At the r²SCAN+rVV10 level, orthorhombic Cs$_{2}$F$_{3}$O$_{3}$Tc [#36] shows a net magnetization of 0.00 μB/atom. At the DFT (r2SCAN) level, LaNiO3 [R-3c] shows a net magnetization of 0.20 μB/atom. According to DFT (r2SCAN), tetragonal GeOsSm [#139] (remark: 4f moments left out) has a net magnetization of 0.00 μB/atom. According to hybrid DFT (HSE06), AgZn2InS4 [Pc] has a net magnetization of 0.00 μB/atom. At the DFT (r2SCAN) level, CaPtO3 [Cmcm] shows a net magnetization of 0.00 μB/atom. According to DFT (r2SCAN), cubic Dy$_{5}$In$_{2}$Ir$_{2}$Tm$_{3}$ [#216] (remark: 4f moments left out) has a net magnetization of 0.00 μB/atom. At the DFT (r2SCAN) level, CaBe2N2 [P4/mbm] shows a net magnetization of 0.00 μB/atom. At the r²SCAN+rVV10 level, hexagonal BMg$_{3}$Sb$_{3}$ [#176] shows a net magnetization of 0.00 μB/atom. According to r²SCANh, monoclinic CuO$_{32}$Ti$_{15}$ [#12] (remark: the magnetic order is undecided) has a net magnetization of 0.05 μB/atom. At the hybrid DFT (HSE06) level, orthorhombic GaSiTa [#63] shows a net magnetization of 0.00 μB/atom. At the DFT (r2SCAN) level, monoclinic BCTi$_{2}$ [#12] shows a net magnetization of 0.00 μB/atom. At the r²SCAN+rVV10 level, tetragonal Cl$_{2}$InTl [#99] shows a net magnetization of 0.00 μB/atom. According to r²SCANh, monoclinic Al$_{8}$Cd$_{7}$Cu$_{8}$PdS$_{24}$ [#8] has a net magnetization of 0.00 μB/atom. At the DFT (r2SCAN) level, monoclinic BeNa$_{2}$Se$_{4}$Si [#15] shows a net magnetization of 0.00 μB/atom. According to r²SCAN+rVV10, hexagonal BiPt$_{2}$Sb [#187] has a net magnetization of 0.00 μB/atom. At the DFT (r2SCAN) level, Ba₃₅GdGe₁₅O₄Si [Pm, monoclinic] shows a net magnetization of 0.00 μB/atom. According to DFT (r2SCAN), rhombohedral BiK$_{12}$Nb$_{3}$O$_{16}$ [#160] has a net magnetization of 0.00 μB/atom. At the DFT (r2SCAN) level, orthorhombic GaITe [#58] shows a net magnetization of 0.00 μB/atom. At the DFT (r2SCAN) level, tetragonal Ca$_{2}$HLi$_{2}$Pd$_{2}$ [#115] shows a net magnetization of 0.00 μB/atom. According to DFT (r2SCAN), Ca5CdWO6F6 [P1] has a net magnetization of 0.00 μB/atom. According to DFT (r2SCAN), Li7Mg8Zn18Ga7O40 [P1] has a net magnetization of 0.00 μB/atom. According to DFT (r2SCAN), monoclinic Ag$_{9}$O$_{24}$Sb$_{8}$ [#6] has a net magnetization of 0.00 μB/atom. According to DFT (r2SCAN), tetragonal LiN$_{32}$Ni$_{15}$Th$_{16}$ [#87] has a net magnetization of 0.00 μB/atom. According to HSEsol, tetragonal Cd$_{8}$Mg$_{7}$SnTe$_{32}$Zn$_{16}$ [#111] has a net magnetization of 0.00 μB/atom.